Computed values

r2SCAN+rVV10 gives the reaction O-H* + Ru(EtCp)(NC4H4) → O-Ru(EtCp)* + pyrrole (Ru(EtCp)(NC4H4) = (ethylcyclopentadienyl)(pyrrolyl)ruthenium) on a-HfO2 with an OH site density of 6.7 sites/nm² (slab cell with a surface area of 1.19 nm²) (remark: this method missed its lab check on barriers; one patch of a glass that a learned potential made) a ΔE‡ (from the adsorbed state) of 1.72 eV and a TS energy relative to separated reactants of -0.17 eV.
optB88-vdW//r2SCAN+rVV10 predicts that the reaction Ru(acac)2(CO)2 → C12H13O6Ru* + H* (by C-H scission; Ru(acac)2(CO)2 = bis(acetylacetonato)dicarbonylruthenium) on clean Ru(0001) (slab cell with a surface area of 1.57 nm²) (remark: not checked against measurements) has an annealed-surface reaction energy, separated reactants to adsorbed products of -3.37 eV.
ωB97M-V//ωB97X-D3(BJ) predicts that the gas-phase ion-pair formation e⁻ + MoCpH(CO)3 → MoCpH(CO)2⁻ + CO⁺ + e⁻ (remark: not checked against measurements) has a thermodynamic energy threshold E_thr at 0 K of 14.49 eV.
DFT-r2SCAN gives GaAs (F-43m) with Si on 3.12% of the As sites (6.9×10²⁰ cm⁻³) (periodic array of neutral dopants, at the undoped r2SCAN lattice) (remark: the same calculation in HSE06 missed its lab check) a relative spin-orbit correction to the hole conductivity mass (host bands held rigid, equal hole density) of 23 %.
DFT-r2SCAN predicts that an In atom (with a share of the trapped electrons; neighbours O at 2.21, 2.23, 2.28 and 2.49 Å; nearest metal Zn at 2.86 Å; 4.08 Å from the defect) at interstitial H (charge -1; as a hydroxyl; nearest metals Ga at 2.3 Å, Ga at 2.4 Å, Zn at 2.6 Å, Zn at 2.6 Å and Zn at 2.6 Å) in amorphous oxide with a metal composition of In:Ga:Zn = 2:1:1 (remark: not checked against measurements; a learned potential made the glass; it may ionize in a larger cell; metals trap two of the electrons, and in HSE06 such forms are almost never as stable as charge +1; without the cell's charged background, about 0.2 eV higher per unit of positive charge; with the core hole its sign may differ) has an initial-state In 1s binding energy relative to the average for indium in the defect-free film of 0.25 eV and an initial-state indium 1s core-electron binding energy minus that of the same atom without the defect of 0.05 eV.
DFT-r2SCAN predicts that Ca interstitial migration in HZO (HfZrO4) (Pc, #7) (an ordered alloy, path: the lowest for long-range travel along one line, charge +2) (remark: depends on the cell's size; a rival form or path lies close; not checked against measurements) has a ΔP_min, lowest principal value of the transition-state elastic dipole tensor less the orientational average of the ground-state one (P > 0 for expansion) of -3.5 eV, an intermediate principal component of the activation elastic dipole, saddle point minus orientation-averaged ground state (positive if it expands the crystal) of -0.8 eV and a largest principal value of the saddle-point elastic dipole tensor relative to the orientationally averaged ground-state dipole tensor (positive for lattice expansion) of 15.2 eV.
ωB97M-V//ωB97X-D3(BJ) predicts that the unimolecular decomposition SnCl2(NH2)⁻ → NH2 + SnCl2⁻ in vacuum (remark: not checked against measurements) has a dissociation energy at 0 K of 3.08 eV.
ωB97M-V//ωB97X-D3(BJ) predicts that the gas-phase reaction MoO2Br2 + SiF(OSiH3)3 → MoO2BrF + SiBr(OSiH3)3 (second reactant: a molecular model of a fluoride; surface modeled: silica) (remark: not checked against measurements) has a heat of reaction ΔH at 298 K of 61.0 kJ mol⁻¹, a Gibbs free energy change for the reaction at 100 °C and 1 bar of 55.4 kJ mol⁻¹, a Gibbs free energy change for the reaction at 200 °C and 1 bar of 54.1 kJ mol⁻¹, a Gibbs free energy change for the reaction at 300 °C and 1 bar of 52.7 kJ mol⁻¹ and a Gibbs free energy change for the reaction at 400 °C and 1 bar of 51.4 kJ mol⁻¹.
RPBE//rev-vdW-DF2 predicts that an adlayer of iPr-amd on Ni/Si-terminated NiSi(010) (axes b < a < c) (1.73 nm² cell, iPr-amd: N,N'-diisopropylacetamidinate) (remark: not checked against measurements; a forced packing, past saturation) has an adsorbate formation energy, averaged over all adsorbates at 2.3/nm², with respect to CH4(g), NH3(g) and H2(g) of 9.99 eV.
r2SCAN+rVV10 gives the 180° DW on (11-20) in wurtzite-type AlN (IDB in the armchair configuration) a mean Al bond length inside a domain of 1.889 Å, a ⟨d(Al)⟩ at the DW of 1.882 Å and a mean bond length lav of Al at the top of the barrier to domain-wall motion of 1.878 Å.
RPBE//PBE0-D3(BJ) predicts that the gas-phase reaction Al(N(CH3)2)(CH3)2 → Al(CH3N)(CH3)2 + CH3 (remark: not checked against measurements) has a ΔH_rxn at 298 K of 312.5 kJ mol⁻¹.
r2SCAN+rVV10 gives polar orthorhombic (Pca21) HfO2 with Gd on 3.12% of the cation sites, Sc on 3.12% of the cation sites and compensating vacancies on 1.56% of the O sites (stress-free, one quasi-random Hf30GdScO63 cell, uniform polarization reversal with oxygen crossing the cation planes, through Pbcm) (remark: this method missed its lab check; real films switch at far lower fields) an ideal coercive field from the steepest point of the switching energy profile, forward of 18.3 MV/cm and an intrinsic coercive field from the maximum slope of the switching path, backward of 18.2 MV/cm.
harmonic transition-state theory on rev-vdW-DF2 gives the formation of CH3* and SiF3* from SiF3CH3* on (021)-oriented C49-TiSi2 with silicon termination (axis convention a < c < b) (remark: this method missed its lab check on barriers) a decadic logarithm of the forward rate coefficient in s⁻¹ at 200 °C of -7.5, a decadic logarithm of the forward rate coefficient in s⁻¹ at 300 °C of -4.2, a decadic logarithm of the forward rate coefficient in s⁻¹ at 400 °C of -1.9, a 300 °C reverse rate constant per site at unit coverages, log10(k/s⁻¹) of -8.3 and a base-10 logarithm of the reactive sticking coefficient at 300 °C of -17.5.
optB86b-vdW on r2SCAN geometries gives vacancy-mediated Mo diffusion in Ru1 Ti1 (Pm-3m, #221) (Ti-substitutional, in a pair with V_Ti, rich limits at Δμi = 0 or zero vacancy formation energy, whichever is reached first, without other compounds) (remark: the same calculation in r2SCAN missed its lab check; diffusion in real samples may be far faster) an activation energy for diffusion including vacancy formation in the ruthenium-rich limit of 4.84 eV and an activation energy for diffusion including vacancy formation in the titanium-rich limit of 6.37 eV.
r2SCAN ΔSCF on r2SCAN+rVV10 geometries gives a Cl atom (in a molecule with no bond to the surface; bonded to Si; accepting an H bond from O) of intact adsorbed SiMe3Cl on amorphous Al2O3 with 7.2 OH per nm² (coverage 0.90 per nm²) (remark: its lab check passed, but had no case like this; one small patch, and a learned potential made the glass; the surface is metastable, as it has a lower form; at best metastable, as a reacted form is lower) a Cl 2p3/2 core-level binding energy (CLBE, from the surface's pre-adsorption vacuum level, aligned to one measured peak) of 204.74 eV.
ωB97X-D3(BJ) predicts that the product complex (PC) for the ligand exchange Ga(C2H5)3(g) + AlH3(g) → GaH(C2H5)2(g) + AlH2(C2H5)(g) (spin singlet) has a d(Al–C) for the bond formed by the reaction of 1.95 Å and a Mayer bond index of the Al-C bond that the reaction creates of 1.05.
PBEsol + defect scattering theory predicts that substitutional Ni (NiAl) in aluminum (Al) (Fm-3m, #225) has a Δρ0/c in the dilute limit of 1.87 μΩ cm per at.%.
PBEsol ΔSCF on r2SCAN+rVV10 geometries predicts that a C atom (bonded to 3 H and Ga; one of 3 alike) of intact adsorbed GaMe3 on amorphous InGaZnO4 with 6.9 OH per nm² (coverage 0.86 per nm²) (remark: its lab check passed, but had no case like this; one small patch, and a learned potential made the glass; the surface is metastable, as it has a lower form; at best metastable, as a reacted form is lower) has a C 1s core-level binding energy (CLBE, from the surface's pre-adsorption vacuum level, aligned to one measured peak) of 288.26 eV.
HISS predicts that an O vacancy near the interface of amorphous Al2O3 on amorphous In3GaZn2O8 (5.1 Å into the amorphous Al2O3 from interface 2, total charge +1, reaction: H in the O vacancy → the vacancy + H on a nearby anion) (remark: one path at one site in one model; not checked against measurements) has a forward activation energy of 2.49 eV, a reverse reaction barrier of 0.85 eV and an energy of reaction (final minus initial state) of 1.64 eV.
optB88-vdW//rev-vdW-DF2 gives Al3 Ir1 (P63/mmc, #194) a formation energy of -0.7 eV/atom.
DFT-PBEsol predicts that S at the Σ75 (3 -4 0)/(2 -11 10) 52.2° asymmetric GB in CsCl-type NiAl (lowest-energy configuration found, 3.25 solute atoms/nm²) (remark: not checked against measurements; the solute changed the boundary's structure) has an average segregation energy per impurity atom with respect to its preferred site in bulk NiAl (negative = favourable) of -4.30 eV.
rev-vdW-DF2 gives SiCl4 adsorbed on bare W(110) (coverage 0.88 per nm², intact) (remark: the same calculation in r2SCAN+rVV10 missed its lab check; at best metastable, as a reacted form is lower in r2SCAN+rVV10) an adsorption energy (negative if bound) of -0.59 eV.
DFT-PBEsol gives the close-packed ledge of type A, with a fourfold microfacet, on (111)-oriented surfaces of copper (Cu) (Fm-3m, #225) (vicinal model: unreconstructed (557), single-height steps, terrace width = 12.4 Å) (remark: the same calculation in r2SCAN+rVV10 missed its lab check) an energy to form one repeat length of step edge of 314 meV and a ledge energy per unit length of 124.3 meV/Å.
ωB97M-V//ωB97X-D3(BJ) predicts that the gas-phase dissociative electron attachment e⁻ + AlMe(OtBu) → AlMe + OtBu⁻ (remark: not checked against measurements) has a thermodynamic energy threshold E_thr at 0 K of 1.51 eV.
r2SCAN with HSE06 band edges predicts that Ga on Nb's site in ferroelectric LiNbO3 (R3c) (in the growth that favours it most, with chemical potentials relative to the elements of -3.7 eV for Ga and -7.72 eV for Nb) (remark: not checked against measurements) has an E_form at the VBM (q = -2) of 6.68 eV and a defect formation energy at mid-gap of 1.65 eV.
LAK on r2SCAN geometries predicts that a Ga atom (neighbours O at 1.85, 1.88 and 1.89 Å; nearest metal Ga at 3.04 Å; 1.84 Å from the defect) with the most spin in its sphere at an O vacancy holding one H (charge 0; as H on metal; the missing O was bonded to 2 Ga and 1 Zn; nearest metals Ga at 1.8 Å, Ga at 2.1 Å, Zn at 2.4 Å, Ga at 3.6 Å and Ga at 3.6 Å) in amorphous gallium-zinc oxide (2:1 Ga:Zn) (remark: not checked against measurements; a learned potential made the glass; it may ionize in a larger cell; the isotropic part lacks core polarization; this form is never the stable one in HSE06) has an A_iso(⁶⁹Ga) of 3894 MHz, a smallest-magnitude ⁶⁹Ga A-tensor principal value of 3818 MHz, an intermediate-magnitude principal value of the ⁶⁹Ga hyperfine tensor of 3818 MHz and a principal ⁶⁹Ga HFCC (largest in magnitude) of 4047 MHz.
r2SCAN+rVV10 predicts that O adatom on clean Ti(0001) (surface coverage 0.84 /nm²) (remark: the slab's magnetism is unchecked; the slab's magnetism is probably much exaggerated) has a change in surface work function due to the adsorbate of 0.03 eV and an adsorbate spin magnetic moment from Hirshfeld partitioning (absolute value) of 0.02 Bohr magnetons.
PBEsol at r2SCAN's lattice predicts that a pair made of Zr-site Si and O-site C (SiZr–CO) in m-zirconium dioxide (q = +4, 3-coordinate O site, point group C1) has an average C–O bond length over 2 bonds to the defect C of 1.281 Å and an average Si–O bond length over 2 bonds to the defect Si of 1.734 Å.
transition-state theory on optB88-vdW//r2SCAN+rVV10 predicts that tetrakis(dimethylamido)hafnium adsorbed on a full inhibitor layer of bis(dimethylamino)dimethylsilane (bound by SiMe2(NMe2)2 → SiC6H17N2* + ½ H2; 0.7 per nm²) on bare Co(0001) (1.47 nm² cell) (remark: not checked against measurements; the inhibitors move aside, over an unknown barrier; with estimated vibrations) has an Arrhenius E_des for intact molecular desorption at 250 °C of 1.80 eV, a 150 °C rate constant for desorption as the intact molecule, as log10(k/s⁻¹) of 0.8, a 250 °C rate constant for desorption as the intact molecule, as log10(k/s⁻¹) of 4.9 and a 350 °C rate constant for desorption as the intact molecule, as log10(k/s⁻¹) of 7.7.
r2SCAN+rVV10 gives gadolinium-doped tetragonal ZrO2 (space group P42/nmc) with Gd on 6.25% of its cation sites and compensating vacancies on 1.56% of its O sites (in-plane cell vectors of the polar phase's (111) plane scaled by +3% biaxial strain, own orientation of lowest energy, one special quasi-random Zr30Gd2O63 cell) (remark: the tetragonal cell is distorted, and is tetragonal only on average) a V per cation of 34.99 Å3 and a σin-plane, mean (+ tensile, − compressive) of 4.8 GPa.
RPBE predicts that Ru substituting for Al at the metastable form of the coincidence interface of RuAl(110) with O-terminated α-quartz SiO2(0001) (10:6 surface-cell coincidence at 0° rotation, SiO2 strained by 1.1% and -1%, one antisite atom per 1.26 nm²) (remark: the same calculation in r2SCAN missed its lab check; an idealized interface, with no sites tried inside the SiO2; the partner has distorted; the clean interface may be only metastable; the host has moments that may be an artifact; the interface was relaxed in a higher electronic state; the conductor would break within itself first; the fracture surfaces are metastable; the bare oxygen-rich face may have a lower form) has a Rice–Wang ΔW per antisite atom segregated to the RuAl fracture surface (negative if embrittling) of 0.20 eV.
a collision-limit estimate on r2SCAN-D4//PBE0-D3(BJ) gives the gas-phase reaction Cr(PF3)3 → Cr(PF3)2 + PF3 (remark: not checked against measurements; a ground state's spin is unsure) an upper bound on log10(k∞/s⁻¹) at 200 °C of 4.4, an upper bound on log10(k∞/s⁻¹) at 300 °C of 6.8 and an upper bound on log10(k∞/s⁻¹) at 400 °C of 8.5.